Calculations on Fe2IrGe (F-43m) with DFT (r2SCAN) yield a calculated band-gap energy of 0.0 eV.
With r²SCAN+rVV10, we obtain for AgFeSe$_{2}$ (P$\bar{4}$m2) a calculated band-gap energy of 0.3 eV. Experiment gives AgFeSe2 (phase not stated) a band gap of 0.3 eV.
With HSE06+D3, we obtain for Pb$_{2}$InBr$_{5}$ (I4/mcm) a calculated band-gap energy of 3.4 eV.
Calculations on ScZrRhPd (F$\bar{4}$3m) with DFT (r2SCAN) yield a calculated band-gap energy of 0.0 eV.
Calculations on CsSc(SO$_{4}$)$_{2}$ (P$\bar{3}$) with r²SCAN+rVV10 yield a calculated band-gap energy of 5.3 eV.
Calculations on Sr$_{3}$PbO$_{4}$ (Pm$\bar{3}$m) with hybrid DFT (HSE06) yield a calculated band-gap energy of 2.1 eV.
Calculations on tetragonal lead tetrafluorostannate (P4/nmm) with hybrid DFT (HSE06) yield a calculated band-gap energy of 4.3 eV. In experiments on PbSnF4 (fluorite, Fm-3m), the band gap is 3.5 eV (quenched to room temperature).
With hybrid DFT (HSE06), we obtain for BaPbSn$_{2}$O$_{6}$ (Imm2) a calculated band-gap energy of 2.6 eV.